Computed values

ScAlO3 perovskite [Pnma], (001) surface, 5.0 Å film; LDA (remark: doubtful: it includes the strain energy of another functional's geometry); surface energy σ 2.16 J m-2
L10 NiPt, (110) face, 9.5 Å slab; EAM (force field); surface energy σ 2.48 J m-2
Al2PAs [R3m], (11-20) surface, 7.9 Å film; PBEsol; surface energy σ 0.87 J m-2
LiCuH2 [I-42d], (110) surface, 6.0 Å film; PBE+D3(BJ) (remark: doubtful: it includes the strain energy of another functional's geometry); surface energy σ 0.95 J m-2
PtPdTe4 [#14], (001) face, 6.6 Å slab; PBEsol; surface energy σ 0.35 J m-2
RbTlTe [#62], (010) face, 10.2 Å slab; PET-OMat-S (machine-learned potential); surface energy σ 0.14 J m-2
MgO (magnesium oxide) [#225], (110) face, 6.0 Å slab; SevenNet-0 (machine-learned potential); surface energy σ 2.14 J m-2 [experiment: MgO (Fm-3m): mean surface energy 1 J/m² (298 K, in vacuum)]
Bi2Se3 (bismuth selenide) [#62], (100) face, 11.7 Å slab; PBE; surface energy σ 0.07 J m-2
MoNi4 [I4/m], (110) surface, 4.1 Å film; PBEsol (remark: doubtful: it includes the strain energy of another functional's geometry); surface energy σ 2.90 J m-2
CoAl (cobalt aluminide) [#187], (11-20) face, 6.8 Å slab; MEAM (force field); surface energy σ 1.97 J m-2
AuAlS3 [#9], (010) face, 22.5 Å slab; PBE (remark: doubtful: it includes the strain energy of another functional's geometry); surface energy σ 0.26 J m-2
CdHgAsI [R3m], (11-20) surface, 4.6 Å film; PET-OMAD-S (machine-learned potential); surface energy σ 0.15 J m-2
bcc iron [#229], (001) face, 14.2 Å slab; MACE-MPA-0 (machine-learned potential); surface energy σ 2.50 J m-2 [experiment: Fe (Im-3m): mean surface energy 2 J/m² (rounded value)]
cotunnite-type thorium disulfide, (001) face, 12.8 Å slab; LDA (remark: doubtful: it includes the strain energy of another functional's geometry); surface energy σ 0.84 J m-2
InGaNAs [R3m], (11-20) surface, 5.4 Å film; LDA (remark: doubtful: it includes the strain energy of another functional's geometry); surface energy σ 0.37 J m-2
rock salt scandium nitride [#225], (001) face, 6.8 Å slab; PBE; surface energy σ 1.19 J m-2
InBNP [R3m], (11-20) surface, 5.1 Å film; PBE; surface energy σ 0.89 J m-2
HfTiSi2 [#26], (010) face, 10.3 Å slab; r2SCAN+SOC (remark: doubtful: it includes the strain energy of another functional's geometry); surface energy σ 2.53 J m-2
PbSi5 [#12], (110) face, 7.8 Å slab; PET-OMat-S (machine-learned potential); surface energy σ 0.91 J m-2
Mg2SnZn3S3Se3 [#157], (10-10) face, 18.1 Å slab; PBE; surface energy σ 0.19 J m-2
hcp copper, (0001) face, 8.3 Å slab; EAM (force field); surface energy σ 1.17 J m-2 [experiment: Cu (Fm-3m): mean surface energy 1.73 J/m² (at high temperature, zero creep)]
GdPd3 [#221], (111) face, 7.1 Å slab; PBEsol; surface energy σ 1.52 J m-2
MnP-type NiSi [Pnma], (001) surface, 11.0 Å film; AM05 (remark: doubtful: it includes the strain energy of another functional's geometry); surface energy σ 2.27 J m-2
AuAg [#166], (11-20) face, 4.4 Å slab; PBE+rVV10L (remark: doubtful: it includes the strain energy of another functional's geometry); surface energy σ 1.22 J m-2